First-principles data

- gaseous WCl5(NMe3)⁻, triplet, anion of: pentachloro(trimethylamine)tungsten: ωB97X-D3(BJ) q_Hirshfeld(W) 0.36 e, least positive Hirshfeld partial charge among the chlorine atoms -0.32 e, most positive Hirshfeld charge on a single Cl atom -0.26 e, sum of Hirshfeld atomic charges over the trimethylamine ligand 0.02 e, Hirshfeld spin on W 1.57, lowest spin population on an individual chlorine atom from Hirshfeld analysis 0.06